First-principles data

Q: What does r2SCAN+rVV10 give for trigonal WTi2S2Se2Te2 (P3m1, No. 156)?
A: The volume is 22.8 Å^3/atom.